amorphous InGaO_x (In/Ga = 2/1), In atom (bonded to 6 O; 2.37 Å from the defect) at interstitial H (charge -1; as a hydroxyl; nearest metals In at 2.4 Å, In at 2.5 Å, In at 2.5 Å, In at 2.6 Å and Ga at 3.0 Å) / LAK on r2SCAN geometries (remark: such values missed their lab check, which had only other elements; a learned potential made the glass; metals trap two of the electrons, and in HSE06 such forms are almost never as stable as charge +1; includes a lasting rearrangement of the glass) / ¹¹⁵In C_Q: -193 MHz
amorphous InZnO_x (In/Zn = 1/3), In atom (with a share of the trapped electrons; neighbours O at 2.14, 2.20, 2.21 and 2.38 Å; nearest metal Zn at 2.81 Å; 1.89 Å from the defect) at an O vacancy with one H 2.2 Å away (charge -1; as H on metal; the missing O was bonded to 1 In and 3 Zn; the metals nearest to the vacant site are Zn at 1.6 Å, In at 1.9 Å, Zn at 2.1 Å, Zn at 2.2 Å and Zn at 3.2 Å) / LAK on r2SCAN geometries (remark: such values missed their lab check, which had only other elements; a learned potential made the glass; the structure isn't a minimum in HSE06; it may ionize in a larger cell; metals trap two of the electrons, and in HSE06 such forms are almost never as stable as charge +1) / ¹¹⁵In C_Q: -245 MHz / ηQ: 0.02
amorphous InZnO_x (In/Zn = 5/1), In atom (bonded to 5 O; to 6 O without the defect; 2.21 Å from the defect) at an O vacancy (charge 0; the missing O was bonded to 2 In and 2 Zn; nearest metals In at 1.6 Å, Zn at 1.9 Å, In at 2.2 Å, Zn at 2.7 Å and In at 3.8 Å) / LAK on r2SCAN geometries (remark: such values missed their lab check, which had only other elements; a learned potential made the glass; it may ionize in a larger cell; the sign means little, as η is near 1) / ¹¹⁵In C_Q: -214 MHz
In-Ga-Zn oxide (amorphous, 2:3:1 metal atomic ratio), In atom (bonded to 6 O; 3.90 Å from the defect) at interstitial H (charge -1; as H on metal; nearest metals In at 1.8 Å, Ga at 1.9 Å, In at 2.5 Å, Zn at 2.6 Å and In at 3.2 Å) / r2SCAN (remark: such values missed their lab check, which had only other elements; a learned potential made the glass; usually not the lowest form at this charge) / ¹¹⁵In C_Q: 194 MHz / ηQ: 0.74